single Ti adatom on monolayer h-BN under 3% of biaxial tension | r2SCAN+rVV10 | shortest interatomic distance to N at the top of the lowest hopping barrier: 2.33 Å | height h at the TS of the most favorable hop, above the top atom of the clean surface: 2.30 Å | Bader charge in the transition state (TS) of the easiest hop: 0.36 e | magnitude of the adatom's Hirshfeld spin moment at the transition state of the lowest-barrier hop: 3.33 μB
single In atom adsorbed on the pristine β-Si3N4(0001) surface | r2SCAN+rVV10 (remark: the adatom is metastable, as it's lower once it enters or rearranges the surface; the surface is metastable, as it has a lower form) | d(ad–N), shortest, most stable site: 2.51 Å | adatom height at the lowest-energy site, relative to the outermost atom of the clean surface: 1.33 Å | QTAIM (Bader) charge at the minimum-energy site: 0.64 e | adatom spin moment magnitude (Hirshfeld) at the preferred adsorption site: 0.44 μB
a single Zr adatom on bare tetragonal W2N(001), of the β-Mo2N type | rev-vdW-DF2 (remark: the surface is metastable, as it has a lower form) | shortest interatomic distance to N at the top of the lowest hopping barrier: 2.54 Å | height h at the TS of the most favorable hop, above the top atom of the clean surface: 1.75 Å | Bader charge in the transition state (TS) of the easiest hop: 0.81 e | magnitude of the adatom's Hirshfeld spin moment at the transition state of the lowest-barrier hop: 0.00 μB